Crystal, Symmetry, Theory, Remark, Energy of mixing from Cu3TaS4 and Cu3TaSe4 in the P-43m structure [meV/atom]
Cu3TaSe3S, R3m, rSCAN, doubtful: it includes the strain energy of another functional's geometry, -2.480
Cu3TaSe2S2, Cmm2, r²SCAN, doubtful: it includes the strain energy of another functional's geometry, -2.959
Cu3TaSeS3, R3m, r²SCAN, doubtful: it includes the strain energy of another functional's geometry, -2.507